Simulation summary

OH-terminated SiO2(101) (α-cristobalite, single silanols, 4.9 OH nm⁻²), etch step (*O)3Zr(OH) + HF(g) → (*O)3ZrF + H2O(g) (HF replacing OH; Zr in place of the reacting Si atom), A_cell = 1.63 nm² by HSE06-D3(BJ)//r2SCAN+rVV10 with a CCSD(T) cluster correction (remark: r2SCAN+rVV10 missed its lab check on barriers; a barrierless path may exist; a higher saddle may lie on the way; the saddle covers only a later part of the step; the saddle covers only part of the step) -> reverse barrier from the adsorbed products 0.04 eV